Calculated properties

crystal & space group & system & theory & length of the defect's N-O bond [Å] \\
\hline
monoclinic HfO2 & P21/c & Sn on Hf's site next to interstitial N, charge -1, at a 3-fold site of O, C1 symmetry & RPBE at r2SCAN's lattice & 1.452 \\